| formula | case | theory | remark | length of the In–As bond to the leaving group [Å] | absolute value of the imaginary frequency [cm⁻¹] |
|---|---|---|---|---|---|
| the third transition state in the aqueous oxidation of the In-As bond of In(OH)2(H2O)-AsH2 (a cluster model of InAs) by H2O2 | 4 further explicit waters, etchant at 1 mol/L, multistep oxidation; at this point: In-As breaks | B3LYP-D4/C-PCM | the vibrations don't confirm a saddle | 3.286 | 26 |
| the fourth transition state in the aqueous oxidation of the In-As bond of In(OH)2(H2O)-AsH2 (a cluster model of InAs) by H2O2 | no further explicit waters, etchant at 1 mol/L, multistep oxidation; at this point: In-As breaks | B3LYP-D4/C-PCM | - | 3.193 | 46 |